Simulation summary

Crystal, Symmetry, System, Method, Remark, Result
"dissociative electron ionisation of an isolated CrOF4 molecule giving neutral CrF4, O⁺ and 2 outgoing electrons", -, -, ωB97M-V//ωB97X-D3(BJ), not checked against measurements, 0 K thermochemical threshold energy 14.85 eV
zinc-blende SiGe, F-43m, "B on Si's site next to a vacancy of Ge, an ordered alloy, net spin 1 μB at charge 0 and 0 μB at charge -1", r2SCAN, the same atoms are lower as another defect; the spin is unsure; such energies were too low in their lab check, "vertical PL energy, conduction band electron captured by the defect at q = 0 0.25 eV; optical ionization energy (vertical) for hole detrapping from charge 0 0.53 eV"
gas-phase dissociation Si(OH)(OMe)2 → Si(OH)(OMe) + OCH3, -, -, B2GP-PLYP-D3(BJ)//ωB97X-D3(BJ), not checked against measurements, energy required to break the bond at T = 0 K 2.86 eV
Y-doped rocksalt Al0.67Sc0.33N with 2.08% of the cation sites substituted, -, "fully relaxed, single Al31Sc16YN48 SQS", HSE06 on r²SCAN+rVV10 geometries, the same calculation in r2SCAN+rVV10 missed its lab check, ΔE vs. wurtzite (B4) 120.3 meV per formula unit